Calculated properties

According to rev-vdW-DF2//r2SCAN+rVV10, a neutral As atom on Si's site in clean Si(001)-2×1, strained by −1.5% in its plane (A_cell = 2.29 nm²) (remark: r2SCAN+rVV10 missed its lab check; a carrier lies partly on the slab's underside; may include the trapping of the dopant's carrier) has a segregation energy from the ninth atomic layer to the sixth atomic layer, negative if favorable of -0.1 eV.